Simulation summary

Task: estimate the rev-vdW-DF2 result for the surface reaction CH3OH* → CH3O* + H* over Rh(111) in the presence of 1.3 adsorbed acac groups per nm² (1.57 nm² cell, acac: acetylacetonate) (remark: not checked against measurements).
Answer: reaction energy (each species adsorbed separately) -0.04 eV

Q: What does r2SCAN+rVV10 give for Hf(NMe2)4 adsorbed on GaN(0001), with three Cl for every four top Ga atoms (coverage 0.95 per nm², intact) (remark: not checked against measurements; the gap nearly closes, so it's sensitive to the cell and method; the slab has an unscreened polarization field)?
A: The adsorption energy (negative if bound) is -0.73 eV.

Task: estimate the rev-vdW-DF2 result for Al(CH2CHCH2)I2 adsorbed on Al-terminated NiAl(100).
Answer: shortest bond from adsorbate Al to surface Al 2.51 Å, shortest bond from adsorbate C to surface Al 2.01 Å, shortest bond from adsorbate I to surface Al 2.73 Å, Al-C bond length within the adsorbate 1.99 Å, longest C-C bond length within the adsorbate 1.55 Å and longest Al-I bond length within the adsorbate 2.90 Å

Q: What does r2SCAN+rVV10//rev-vdW-DF2 give for the reaction 2 MoF5(g) + 10/3 (CH3)3CNH2(g) → Mo2N(s) + 10/3 CH3C(CH2)CH3(g) + 7/6 N2(g) + 10 HF(g) (remark: this method missed its lab check, putting depositions too far uphill)?
A: The electronic reaction energy is 6.47 eV, the reaction free energy with each gas at 1 bar (200 °C) is -0.19 eV, the reaction free energy with each gas at 1 bar (300 °C) is -1.43 eV and the reaction free energy with each gas at 1 bar (400 °C) is -2.68 eV.

Task: estimate the LAK + Landauer transport result for Ag at the Σ3 (111) symmetric tilt boundary about [1-10] in bcc W (substituting for W, 2.87 solute atoms per nm²) (remark: the same calculation in r2SCAN missed its lab check on pure metals' clean boundaries; the functionals differ widely on the added resistance; may not be converged).
Answer: specific resistance added to the clean boundary's 0.22 fΩ m², specific resistance 1.89 fΩ m², mean electron reflection probability 58.2 % and Landauer conductance per area 0.3078 ×10¹⁵ S/m²

Task: estimate the rev-vdW-DF2 with HSE06 band edges result for Br incorporated on the Sb sublattice (BrSb) in AlSb (with the pure elements as reservoirs) (remark: not checked against measurements).
Answer: formation energy with Fermi level in mid gap 1.08 eV and most stable charge with Fermi level in mid gap 0.00 e

Q: What does DD-PBE0 on HSE06 geometries give for Al on Ga's site next to Mg on Ga's site in β-Ga2O3 (C2/m) (charge 0, spin 1/2, on the Ga site with 6 O at a mean 2.00 Å and the Ga site with 6 O at a mean 2.00 Å, about C1 symmetry, nucleus: Ga with 4 O at 1.81 to 1.93 Å, 1.93 Å from the atom with the most spin) (remark: the isotropic part lacks core polarization)?
A: The isotropic ⁶⁹Ga hyperfine coupling a is -72.5 MHz and the axial ⁶⁹Ga hyperfine coupling b (A∥ = a + 2b) is 2.13 MHz.

Task: estimate the PBE0-D3(BJ)//ωB97X-D3(BJ) result for the gas-phase proton-transfer reaction WF6 + HBr → WBrF5 + HF (remark: the same calculation in ωB97M-V missed its lab check on transition metals' reaction enthalpies).
Answer: reaction enthalpy at 298 K 37.3 kJ/mol

Task: estimate the RPBE//rev-vdW-DF2 result for SiH3N(CH3)2 on Si-terminated Mo3Si(110) with a preadsorbed CO density of 3.0 × 10¹⁴ cm⁻² (1.35 nm² cell) (remark: the same calculation in rev-vdW-DF2 missed its lab check on clean surfaces).
Answer: adsorption energy (negative if bound) -1.03 eV and change in adsorption energy from the clean surface (positive if weaker) 0.08 eV

Task: estimate the RPBE//rev-vdW-DF2 result for the surface reaction Al(CH3)Cl* → Al(CH3)* + Cl* over η2-CuAl(001) (Al/Cu termination, b < c < a setting).
Answer: activation barrier from the adsorbed reactant 0.53 eV

Task: estimate the ωB97M-V/C-PCM//B3LYP-D4 result for Si-O bond cleavage in Si(OH)2-O of ring Si(OH)2O(SiH2O)3 by H2PO4⁻ in water (SiO2 cluster model) (3 further explicit waters, etchant at 1 mol/L, associative path) (remark: this method missed its lab check).
Answer: Gibbs energy of the reactant complex relative to the separated reactants (25 °C) 1.8 kJ/mol, Gibbs energy of the first transition state relative to the separated reactants (Si-O forms, 25 °C) 39.9 kJ/mol, Gibbs energy of the first intermediate relative to the separated reactants (adduct, 25 °C) 33.0 kJ/mol, Gibbs energy of the second transition state relative to the separated reactants (H transfer, 25 °C) 71.6 kJ/mol, Gibbs energy of the second intermediate relative to the separated reactants (adduct, 25 °C) 67.3 kJ/mol and Gibbs energy of the product complex relative to the separated reactants (25 °C) 2.6 kJ/mol

Task: estimate the r2SCAN + Kubo-Greenwood on PBEsol geometries result for randomly distributed substitutional Hf on Sc sites in ScAl3 (No. 221) (12.0 per 100 lattice sites, or 48% of the Sc sites, atoms at rest, averaged over directions) (remark: the extrapolation to zero broadening is over 20% unsure).
Answer: residual resistivity 8.4 μΩ cm and residual resistivity per defect concentration 0.70 μΩ cm per % of sites

Q: What does r2SCAN on r2SCAN+rVV10 geometries give for intact adsorbed WCl5 on pristine C54 TiSi2(001) (coverage 0.64 per nm²) (remark: the thin slab distorts; the surface is metastable, as it has a lower form; at best metastable, as a reacted form is lower)?
A: The work function with the adsorbate is 5.04 eV.

Q: What does transition-state theory on HSE06-D3(BJ)//r2SCAN+rVV10 with a CCSD(T) cluster correction give for the etch step (*O)SiCl3 + HCl(g) + H2O(g) → *OH + H2O(g) + SiCl4(g) (HCl breaking the last Si-O back bond, with H2O as the proton's relay; once the site has reacted with 2 HCl) on α-cristobalite SiO2(101) with a surface chlorine density of 4.9 nm⁻² (1.63 nm² cell) (remark: r2SCAN+rVV10 missed its lab check on barriers)?
A: The log10 of the rate constant of crossing the barrier in s⁻¹ (from the adsorbed state, 25 °C) is -20.2, the log10 of the rate constant of crossing the barrier in s⁻¹ (from the adsorbed state, 250 °C) is -7.0 and the log10 of the rate constant of crossing the barrier in s⁻¹ (from the adsorbed state, 600 °C) is -0.1.

Task: estimate the rev-vdW-DF2//r2SCAN+rVV10 result for the reaction OH* + H* → O* + H2(g) (elimination from an adsorbed fragment; the group's H leaves with the other site's H) at two bonded surface atoms (In-OH and N-H) on otherwise adsorbate-free InN(10-10) surface (1.61 nm² cell) (remark: not checked against measurements; a spin crossing wasn't calculated; the surface rearranged as it relaxed).
Answer: activation barrier (from the start of the path) 4.81 eV

Task: estimate the r2SCAN+rVV10 result for a free-standing (101) film of 5 cation layers cut from tetragonal (P42/nmc) Hf0.5Zr0.5O2 (indexed on a 3.6 × 3.6 × 5.2 Å cell, Hf and Zr in alternate planes, with 3 H2O taken up on each face per 45 Å² cell) (remark: not checked against measurements; it may have no barrier to the lower form; only metastable).
Answer: surface stress along the cell's 7.16 Å edge (positive if tensile) 0.14 N/m and magnitude of the shear surface stress along the cell's 7.16 Å edge 0.61 N/m

Q: What does PBEsol ΔSCF on r2SCAN geometries give for Cl on Se's site next to N on Se's site in zinc-blende ZnSe (F-43m) (charge 0, atom: Zn with 1 N at 1.92 Å and 2 Se at 2.47 Å, 1.9 Å from the defect) (remark: such values missed their lab check, which had only other elements)?
A: The core-level Zn 2p binding-energy shift (relative to the perfect crystal) is 0.04 eV.

Task: estimate the r2SCAN meta-GGA result for an O atom (bonded to 1 In and 2 Ga; 2.44 Å from the defect) at an O vacancy holding one H (charge +1; as H on metal; the missing O was bonded to 2 Ga and 1 Zn; nearest metals Ga at 1.7 Å, Ga at 2.2 Å, Zn at 2.7 Å, Ga at 2.9 Å and Ga at 3.5 Å) in amorphous indium gallium zinc oxide with an atomic ratio of In:Ga:Zn = 1:4:1 (remark: such values missed their lab check; a learned potential made the glass).
Answer: quadrupole coupling C_Q of ¹⁷O 4.90 MHz and field-gradient asymmetry η 0.68

Q: What does PBEsol on HSE06 geometries give for Be incorporated on the In sublattice (BeIn) in bixbyite In2O3 (No. 206) (charge 0, spin 1/2, on the In site with 6 O at a mean 2.19 Å, about C1 symmetry, nucleus: In with 6 O at 2.09 to 2.21 Å, 2.18 Å from the atom with the most spin) (remark: a lower, rearranged state exists)?
A: The quadrupole coupling eQVzz/h of ¹¹⁵In is -145 MHz and the net spin on the atom (in its Voronoi cell) is -0.007 electrons.

Task: estimate the transition-state theory on HSE06-D3(BJ)//r2SCAN+rVV10 result for the reaction N2H4 → NHNH2* + H* (dissociative adsorption) on bare rutile TiO2(110) (1.15 nm² cell) (remark: r2SCAN+rVV10 missed its lab check on barriers; sensitive to the slab's thickness).
Answer: log10 of the rate constant of crossing the barrier in s⁻¹ (from the adsorbed state, 100 °C) 6.3, log10 of the rate constant of crossing the barrier in s⁻¹ (from the adsorbed state, 200 °C) 7.6, log10 of the rate constant of crossing the barrier in s⁻¹ (from the adsorbed state, 300 °C) 8.5 and log10 of the rate constant of crossing the barrier in s⁻¹ (from the adsorbed state, 400 °C) 9.1

Task: estimate the r2SCAN+rVV10 result for polar orthorhombic HfO2 (space group 29) with cation-site La at 12.5% and compensating O vacancies on 3.12% of the O sublattice ((001) film at +2% biaxial strain, one quasi-random Hf28La4O62 cell) (remark: the polar phase is strongly distorted).
Answer: mean Born effective charge of La 4.23 e, mean Born effective charge of Hf 5.15 e and mean Born effective charge of O -2.60 e

Q: What does DD-PBE0 + transition-state theory with r2SCAN prefactors give for oxygen vacancy in amorphous indium–antimony oxide (In:Sb atomic ratio 5:1) (mean over sites) (remark: a learned potential made the glass; not checked against measurements)?
A: The log10 of the lowest-barrier hop's rate per second (charge +2, the vacancy moves, at 100 °C) is 5.6, the log10 of the lowest-barrier hop's rate per second (charge +2, the vacancy moves, at 250 °C) is 7.7 and the log10 of the lowest-barrier hop's rate per second (charge +2, the vacancy moves, at 400 °C) is 8.9.

Q: What does r2SCAN ΔSCF on r2SCAN+rVV10 geometries give for a surface Ge atom (bonded to 2 Si and Ge, and to C of the adsorbate; 0.5 Å below the adsorbate-free surface's top heavy atom) beside intact adsorbed acetylacetone (enol) on adsorbate-free (100) surface of Si0.5Ge0.5 with p(2×2)-ordered tilted dimers (coverage 0.82 per nm²) (remark: one random arrangement of the alloy; a 3p hole stands in for the 3d one)?
A: The core-level Ge 3d5/2 binding energy (from the vacuum level of the adsorbate-free surface, calibrated to one measured line) is 33.87 eV, the core-level Ge 3d5/2 binding-energy shift (relative to the substrate's own line) is -0.05 eV, the initial-state part of the Ge 3d5/2 shift (relative to the substrate's own line) is -0.14 eV and the final-state (screening) part of the Ge 3d5/2 shift (relative to the substrate's own line) is 0.09 eV.

Q: What does HSE06 (relaxed in HSE06) give for interstitial H in amorphous InGaZnO4 of low density (4.75 g/cm³) (remark: a learned potential made the glass; not checked against measurements; in r2SCAN it would probably ionise first at some sites; a larger cell would probably lower r2SCAN's barrier at some sites)?
A: The standard deviation over sites of the lowest single-hop barrier (charge -1, from H on metal to a hydroxyl) is 0.34 eV.

Q: What does binary-encounter-Bethe (BEB) theory on G0W0 levels//ωB97X-D3(BJ) give for gaseous GeMe3(StBu) (name: (tert-butanethiolato)trimethylgermane) (remark: this method missed its lab check)?
A: The peak total electron-impact ionization cross section is 29.6 Å².

Q: What does r2SCAN ΔSCF on HSE06 geometries give for a Si atom (bonded to 1 H at 1.49 Å and 4 O at 1.67 to 1.75 Å; bonded to the added H; 3.5 Å into the amorphous SiO2 from the interface) at interstitial H (charge -1; 3.5 Å into the amorphous SiO2 from the interface) in a stack of nitrided 4H-SiC(11-20)/SiO2 stack (remark: atoms' shifts narrowly missed their lab check; one small model of the interface; the frozen core made Si's shifts 12% too large in test molecules)?
A: The core-level Si 2p binding-energy shift (relative to the same atom without the defect) is -2.27 eV.

Q: What does r2SCAN+rVV10 give for the band of the twist of SiH2 bonded to C and Ge (mixed with the rock of CH3 bonded to Si; one mode per cell) at the reacting site after the step SiH3CH3(g) → SiH2CH3* + H* (at two bonded surface atoms (bare Ge and bare Ge)) on otherwise H-covered Si(110) (1.3 nm² cell) (remark: the product may have lower forms)?
A: The share of the named motion in the band is 72 %.

Task: estimate the RPBE ΔSCF on r2SCAN+rVV10 geometries result for a Si atom (bonded to 2 Cl, and to N and Ti of the surface) of intact adsorbed SiCl2 on pristine TiN (100) facet (coverage 0.86 per nm²) (remark: its lab check passed, but had no case like this).
Answer: core-level Si 2p3/2 binding energy (from the Fermi level, calibrated to one measured line) 101.07 eV

Task: estimate the r2SCAN + transition-state theory with a kT/h prefactor result for an O vacancy near the interface of orthorhombic HfO2(100) on amorphous SiO2 (0.3 Å into the orthorhombic HfO2 from interface 1, total charge 0, reaction: the O vacancy + H2 → 2 H on its cations) (remark: one path at one site in one model; the bonds that change differ from those named; not checked against measurements).
Answer: log10 of the zero-point-corrected forward rate per second (at 125 °C) -4.1, log10 of the zero-point-corrected forward rate per second (at 400 °C) 3.1, log10 of the zero-point-corrected reverse rate per second (at 125 °C) -9.1 and log10 of the zero-point-corrected reverse rate per second (at 400 °C) 0.1

Q: What does DD-RSH-CAM give for Mg incorporated on the Pb sublattice (MgPb) in B1 PbSe (remark: this method missed its lab check)?
A: The only stable charge is 0.00 e.

Q: What does ωB97M-V/SMD//B3LYP-D4 with no outer waters and a literature proton hydration energy give for the aqueous-phase conversion of [Mn(C2H5O7P2)(H2O)4]⁻ to [Mn(C2H4O7P2)(H2O)4]²⁻ with release of H⁺ (ligand, in any protonation state: 1-hydroxyethane-1,1-diphosphonate) (remark: this method missed its lab check; the method's mean absolute error on like measurements is 4.1 log units)?
A: The pKa at 25 °C is 8.2 and the standard Gibbs energy of reaction at 25 °C is 47.0 kJ/mol.

Q: What does r2SCAN meta-GGA give for Y incorporated on the Mo sublattice (YMo) in AlMo3 (No. 223)?
A: The Bader charge of Y is 1.17 e, the magnetic moment of Y is 0 μB, the relaxation volume is 9.9 Å³, the shortest Y-Mo distance is 2.55 Å and the shortest Y-Al distance is 2.83 Å.